Simulation summary

When Sr$_4$Ti$_2$Sb$_2$O$_{11}$ (I4/m) is calculated with r²SCAN, the magnetization M is 0.00 Bohr magnetons per atom. When LiNiOsO4 (Imma) is calculated with r2SCAN+U, the theoretical density is 6.97 g/cm^3 and the Fermi-level density of states is 0.116 per eV per atom. We ran r²SCAN on OsPS (P21/c) and found that its K$_0$ is 206 GPa. When KNOF2 (Pnma) is calculated with r²SCAN, the theoretical density is 2.27 g/cm^3, the E$_{hull}$ (compound itself excluded from the hull) is -13 meV atom⁻¹ and the cohesive energy is 3.51 eV atom⁻¹. We ran r²SCAN on Ti$_2$Ni$_3$Be (P6$_3$/mmc) and found that its volume is 11.8 Å³/atom. When Ba$_8$(O$_2$)$_9$ (Fmmm) (start: HSE06) is calculated with GW (G0W0@HSE06), the theoretical energy band gap is 1.77 eV. We ran r2SCAN+rVV10 on Cu3SiBS5 (P1) and found that its volume is 15.8 Å³/atom. When SrAuOBr (R3m) is calculated with GGA-PBE, the enthalpy of formation is -1.52 eV atom⁻¹.